DFT results

Calculations on interstitial H near the interface of SiO$_{2}$ on Si$_{0.5}$Ge$_{0.5}$(001) strained to Si (2.1 Å from interface 1 inside Si$_{0.5}$Ge$_{0.5}$, charge-dependent bonding: 2 Si at +1, 1 Si at -1) with HISS (remark: one site in one model; shallow levels aren't counted; its depth differs with its charge) yield a charge state with minimum formation energy at the Si$_{0.5}$Ge$_{0.5}$ VBM of 1 e and a stable charge state at the CBM of Si$_{0.5}$Ge$_{0.5}$ of -1 e. Calculations on a vacant Si site near the interface between a pseudomorphic Si$_{0.5}$Ge$_{0.5}$ layer and its Si(001) substrate (distance into Si$_{0.5}$Ge$_{0.5}$ from interface 1: 2.1 Å, first coordination shell of 2 Ge and 2 Si) with HSE06 (remark: one site in one model; shallow levels aren't counted; a nearby site is lower; a lower state of another sort isn't counted) yield a charge state with minimum formation energy at the Si$_{0.5}$Ge$_{0.5}$ VBM of 0.00 e and a stable charge state at the CBM of Si$_{0.5}$Ge$_{0.5}$ of -2 e.